Crystal & System & Theory & Remark & Quadrupole coupling C_Q of ⁷¹Ga [MHz] \\
\hline
amorphous InGaZnO4 & Ga atom (bonded to 4 O; 3.58 Å from the defect) at an O vacancy holding one H (charge +1; as H on metal; the missing O was bonded to 3 In and 1 Ga; nearest metals In at 2.2 Å, Ga at 2.3 Å, In at 2.3 Å, In at 2.7 Å and Ga at 3.6 Å) & LAK on r2SCAN geometries & such values missed their lab check; a learned potential made the glass & -12.5 \\